At the PBEsol level, CuSe (F-43m) shows a mass per unit volume of 5.987 g/cc, a ⟨dNN⟩ of 2.342 Å, an a of 5.408 Å and a mean bond length between the Se site and its 4 nearest neighbours of 2.342 Å. Experimentally, CuSe (P63/mmc) has a density of 5.99 g/cm³ (298 K).
According to PBEsol, TaBiCa2O6 (Pmm2) has a volume per atom of 16 A^3/atom.
At the optB88-vdW level, 24R-SiC (R3m) (biaxial ε∥ = -1.5%, (0001) plane) shows a theoretical energy band gap of 1.8 eV. Experimentally, unstrained SiC (24R, R3m) has a band gap of 2.73 eV (indirect, exciton energy gap (exciton binding energy not added), low temperature, optical absorption and luminescence).
According to r²SCAN, TaGaRb4F12 (P-3m1) (remark: doubtful: the result may have an error that comes from the set-up or the analysis) has a direction-averaged hole mass mh (harmonic mean) of 7.111 mₑ.
At the SevenNet-l3i5 (machine-learned potential) level, ZrCrSb2 (P-3m1) (remark: not the ground state) shows an elastic stiffness c44 of 65.18 GPa, a polycrystalline Poisson's ratio ν (Hill average) of 0.300, a polycrystalline P-wave velocity of 3.771 km s⁻¹, a transverse acoustic velocity vT in polycrystalline form of 2.017 km s⁻¹ and a ΘD (elastic) of 236.9 K.
According to PBE, Cs2FI (R-3m) has a min. optical phonon freq. at Γ (imag. as negative) of 38.39 cm-1 and a relative permittivity εr (electronic contribution, averaged over directions) of 2.690.
According to rev-vdW-DF2, Ti2ZrS6 (P-3m1) (remark: doubtful: the gap is so narrow that the bands may be crossed or inverted) has a theoretical direct gap Eg,dir of 0.390 eV.
According to PBE, Zr2HfBa3O9 (Cmmm) (biaxial ε∥ = -1.5%, (001) plane) (remark: doubtful) has a direction-averaged hole mass mh (harmonic mean) of 1.150 mₑ.
At the RPBE level, WZrHf2Si4 (Pmm2) shows a DOS near EF (about ±0.2 eV) of 0.493 states/eV per atom.
According to PET-MAD-S 1.6 (machine-learned potential), Cu2Sc (I4/mmm) has a volume per atom of 15 A^3/atom.
At the MACE-MPA-0 (machine-learned potential) level, Ga3Ag2 (P-3m1) shows a G_VRH of 4.91 GPa, a Hill Young's modulus EH of 14.33 GPa, an elastic stiffness c11 of 66.57 GPa, an elastic stiffness c12 of 55.26 GPa, an elastic stiffness c13 of 51.16 GPa and an elastic stiffness c33 of 74.40 GPa.
According to PBE+D4, In3As2Sb (Cm) has a volume per atom of 31 A^3/atom.